Simulation summary

Calculations on a neutral Al vacancy (VAl) (next to 8 Al, 2 Nb and 2 Ta) in Al9MoNbTa (#8) (36-atom cell) with MS-B86bl yield a density of states within about 0.4 eV of the Fermi level of 0.243 states/eV per atom, a net spin moment of the cell of 0.002 μB and a largest spin moment on one atom of 0.000 μB.

Calculations on Cr substituting for V (site 1 of 3) in TiV3O8 (Pm) (1 in 6) with GGA-PBEsol yield a density of states within about 0.4 eV of the Fermi level of 0.326 states/eV per atom, a spin polarisation near the Fermi level of 63.80 %, a net spin moment of the cell of 7 μB and a largest spin moment on one atom of 2.120 μB.

Calculations on a Ti-on-Sc substitution (TiSc) in ScTe2 (#12) (1 in 10) with HSE yield a density of states within about 0.4 eV of the Fermi level of 0.207 states/eV per atom.

Calculations on Zr2HfCN2 (#139) with r²SCAN yield a density of states within about 0.4 eV of the Fermi level of 0.245 states/eV per atom.

With TM, we obtain for a Co-on-Ni substitution (CoNi) (site 1 of 4) in Ni7Pt4Ir (#164) (14.3% Co) a density of states within about 0.4 eV of the Fermi level of 1.204 states/eV per atom, a spin polarisation near the Fermi level of -48.87 %, a net spin moment of the cell of 7.131 μB and a largest spin moment on one atom of 1.910 μB.

Calculations on NbTa5 (#166) with r²SCAN yield a density of states within about 0.4 eV of the Fermi level of 0.963 states/eV per atom and an energy of mixing from Nb and Ta in the Fd-3m structure of -10.20 meV/atom.

Calculations on Ag substituting for Rh in Hf2RuRh (Fm-3m) (1 in 8) with GGA-PBEsol yield a density of states within about 0.4 eV of the Fermi level of 0.704 states/eV per atom.

With HSE, we obtain for a C-on-O substitution (CO) (3-fold site) in AgPdO3 (#65) (1 in 18) a density of states within about 0.4 eV of the Fermi level of 0.212 states/eV per atom.

With r2SCAN+SOC, we obtain for SnGa6Ag (#123) a density of states within about 0.4 eV of the Fermi level of 0.345 states/eV per atom.

With GGA-PBEsol, we obtain for fcc Rh a density of states within about 0.4 eV of the Fermi level of 1.372 states/eV per atom.

Calculations on neutral antisite Sc on the Pt sublattice (ScPt) in Ga2Pt2ScCa (#164) (36-atom cell) with r²SCAN yield a density of states within about 0.4 eV of the Fermi level of 0.556 states/eV per atom.

Calculations on a Ni-on-Pt substitution (NiPt) (next to 2 Cu and 10 Pt) in CuPt8 (#139) (6.25% Ni) with r²SCAN yield a density of states within about 0.4 eV of the Fermi level of 1.081 states/eV per atom, a spin polarisation near the Fermi level of -6.51 %, a net spin moment of the cell of 2.119 μB and a largest spin moment on one atom of 1.220 μB.

With GGA-PBEsol, we obtain for a neutral Pt vacancy (VPt) in AlCu3Pt (#160) (35-atom cell) a density of states within about 0.4 eV of the Fermi level of 0.405 states/eV per atom.

With DFT-LDA, we obtain for Y4CNS2 (P-3m1) a density of states within about 0.4 eV of the Fermi level of 0.254 states/eV per atom.

Calculations on Cu3AsS4 (P-43m) with HSE12 yield a density of states within about 0.4 eV of the Fermi level of 0.094 states/eV per atom.

Calculations on a neutral Co vacancy (VCo) (site 3 of 3) in NiCo3Ge8 (#5) (36-atom cell) with HSE yield a density of states within about 0.4 eV of the Fermi level of 0.236 states/eV per atom.